First-principles data

Q: What does WC give for rhombohedral Sb ((10-10) in-plane biaxial strain of -2%) (remark: doubtful)?
A: The DOS near E_F (about ±0.2 eV) is 0.108 states/eV per atom.

Task: estimate the WC result for rock-salt LuS [Fm-3m] (+1.5% biaxial strain in the (001) plane, other dimensions held).
Answer: DOS near E_F (about ±0.2 eV) 0.410 states/eV per atom, Fermi-surface average of v_F 9.470 10⁵ m/s, strain-induced change in total energy 8.072 meV per atom and average in-plane stress (tensile positive) 4.285 GPa